Computed values

LaInSb in I41md, No. 109, under an applied pressure of 0.5 GPa by LDA+SOC -> D(E) averaged from about 0.2 eV below to about 0.2 eV above EF 0.453 states/eV per atom
NiRu in P4/mmm, on the lattice of NiFe by DFT-PBE -> mean nearest-neighbour (NN) spacing 2.513 angstrom, ⟨dNN⟩ (Ru site, 12-fold coordination) 2.520 angstrom
beta-Si3N4 in P63/m, No. 176, under an applied pressure of 10 GPa by GFN1-xTB (tight binding) -> directional harmonic mean hole mass ⟨1/mh*⟩⁻¹ 1.625 m₀
TiMnRh6 in P63/mmc, No. 194 by DFT-PBE -> largest local spin magnetic moment μ_spin 2.930 μ_B
Ta2NbRu3 in P4/mmm, No. 123, under biaxial strain of -3% in the (001) plane by PET-OMAD-S (machine-learned potential) -> cell volume per atom 15 Å³/atom
cubic perovskite YRh3B by DFT (LDA) -> enthalpy of formation -0.8 eV per atom
CrMnP2 in P-3m1, No. 164 by DFT-PBE -> D(E) averaged from about 0.2 eV below to about 0.2 eV above EF 0.616 states/eV per atom, average electron speed at the Fermi level 2.802 10⁵ m/s, spin polarization near the Fermi level -7.20 %, largest local spin magnetic moment μ_spin 1.597 μ_B
BaPbHfZrO6 in Pmmm, No. 47, -1% strain applied along the [010] axis by HSE06@PBE -> computed bandgap 4.6 eV